DFT results

1. diamond cubic Si [Fd-3m], interstitial Nb, charge +2, spin 3/2, about Td symmetry, nucleus: Si with 4 Si at 2.35 to 2.36 Å, 6.1 Å from the atom with the most spin, mean of 24 alike: r²SCAN on HSE06 geometries (remark: sensitive to the k-mesh; the isotropic part lacks core polarization) A_iso(²⁹Si) -1.83 MHz, ²⁹Si anisotropic hyperfine parameter b (with A∥ = a + 2b) -0.35 MHz
2. alpha-quartz SiO2 [P3221, trigonal], germanium–oxygen defect pair (Ge_{Si}–O_{i}), charge +1, spin 1/2, about C1 symmetry, nucleus: Si with 4 O at 1.60 to 1.63 Å, 4.71 Å from the atom with the most spin: HSE06 (remark: the isotropic part lacks core polarization) A_iso(²⁹Si) -0.42 MHz, ²⁹Si anisotropic hyperfine parameter b (with A∥ = a + 2b) -0.29 MHz
3. beta-Si3N4, silicon interstitial, charge +1, spin 1/2, about S6 symmetry, nucleus: Si with 6 N at 2.51 to 2.53 Å and 6 Si at 2.84 to 2.85 Å, part of the defect and with the most spin: HSE06 (remark: the isotropic part lacks core polarization) A_iso(²⁹Si) 142 MHz, ²⁹Si anisotropic hyperfine parameter b (with A∥ = a + 2b) -96.7 MHz
4. 4H-SiC [P63mc], vacancy of C next to a vacancy of Si, 4H polytype, charge +1, spin 3/2, on the hexagonal site of C and the hexagonal site of Si, about C3v symmetry, nucleus: Si with 4 C at 1.85 to 1.89 Å, 1.85 Å from the atom with the most spin, mean of 3 alike: r²SCAN on HSE06 geometries (remark: a state with opposed spins is lower; not HSE06's ground state; the isotropic part lacks core polarization) A_iso(²⁹Si) 10.5 MHz, ²⁹Si anisotropic hyperfine parameter b (with A∥ = a + 2b) 0.09 MHz